Computed values

| formula | space group | case | functional | remark | result |
|---|---|---|---|---|---|
| pyridine adsorbed on bare α-MoO3(010) | - | associative (non-dissociative) adsorption at 0.77 nm⁻² | HSE06-D3//r²SCAN+rVV10 | - | adsorption energy, defined as E(adsorbate/surface) − E(surface) − E(free adsorbate) -0.36 eV |
| cation–anion codoped Pca2₁ Hf₀.₅Zr₀.₅O₂ (V on 6.25% of cation sites, N on 3.12% of anion sites) | - | unstressed, disorder represented by a single Hf₁₅Zr₁₅V₂O₆₂N₂ quasirandom cell | LDA | not checked against measurements | unit-cell parameter a 5.198 angstrom; lattice constant b 4.975 angstrom; unit-cell edge c 5.002 angstrom |
| gaseous MoF4Cl2 | - | name: dichlorotetrafluoromolybdenum | ωB97M-V//ωB97X-D3(BJ) | - | ΔE_relax (cation, neutral geometry → cation geometry) -1.46 eV; energy change on structural relaxation of the anion after vertical electron attachment -0.36 eV |
| reaction Ti(CH3)2Cp2* → Ti(CH2)(CH3)Cp2* + H* on Si-terminated C49-TiSi2(021) (axes a < c < b) | - | - | rev-vdW-DF2 | this method missed its lab check | forward barrier Ea,fwd, referenced to the adsorbed reactant 1.24 eV; saddle-point energy with respect to the gaseous reactant -0.02 eV |
| the aqueous reaction HCl + In(OH)2(OGa(OH)2(H2O))(H2O) → GaCl(OH)2(H2O) + In(OH)3(H2O) | - | undissociated molecules at 1 mol/L in pure water, no explicit solvent | r²SCAN-D4/SMD//B3LYP-D4 | checked against only a few measurements | ΔG of reaction (25 °C) -25.4 kJ/mol |
| amorphous InGaZnO_x (In/Ga/Zn molar ratio 1/1/4) | - | O atom (bonded to 1 In, 1 Ga and 1 Zn at 1.85 to 1.99 Å), defect-free, melt-quenched sample 3 | r²SCAN with semicore states | such values missed their lab check; a learned potential made the glass | ¹⁷O quadrupolar coupling constant C_Q 5.32 MHz |
| reaction CNH2* → NH2* + C* on N-terminated ε-TaN(10-11) | - | - | r²SCAN+rVV10//rev-vdW-DF2 | the same calculation in rev-vdW-DF2 missed its lab check | forward barrier Ea,fwd, referenced to the adsorbed reactant 1.15 eV |
| diamond cubic Si | Fd-3m | interstitial B, charge +1 | HSE06 (partly with r²SCAN force constants) + T-matrix | not checked against measurements; from a small supercell, whose images affect the defect strongly | phonon-scattering resonance frequency f_res 7.5 THz |
| alpha-quartz SiO2 | P3221 | N on O's site next to interstitial H, charge +1, spin 1/2, about C1 symmetry, nucleus: H with 1 N at 1.03 Å, part of the defect, 1.03 Å from the atom with the most spin | DD-PBE0 on HSE06 geometries | - | isotropic ¹H HFCC a_iso -65.7 MHz; axial component b of the ¹H hyperfine tensor (with A∥ = a + 2b) 29.6 MHz; spin density integrated over the atom's Voronoi cell 0.051 electrons |
| a 4-atom Pt cluster on monolayer h-BN | - | unreacted with the surface | rev-vdW-DF2 | the same calculation in r2SCAN+rVV10 missed its lab check; a much lower form may have been missed; the flat form may be barely stable, or a saddle | energy of the heaped or upright form less the flat-lying form -2.12 eV |
| one Na atom on freestanding graphene containing a 55-77 Stone-Wales defect | - | - | HSE06+rVV10 on r²SCAN+rVV10 geometries | not checked against measurements | Eb for penetration through the sheet, from the landing site 9.07 eV |
| zircon-type ZrSiO₄ | - | fluorine interstitial (Fᵢ), lowest-energy state along the hop path | PBEsol | a rival form or path lies close; not checked against measurements | relaxation volume of the defect with charge -1, electron chemical potential at the VBM 2.9 Å3; charge-state -1 relaxation volume, Fermi level pinned to the conduction band edge -1.2 Å3 |